GGA-PBEsol predicts that Er3Zn4Si4 (C2/m) has an enthalpy of formation of -0.52 eV/atom.
r²SCAN predicts that Fe4GaAl6 (I4mm) has an enthalpy of formation of -0.13 eV/atom.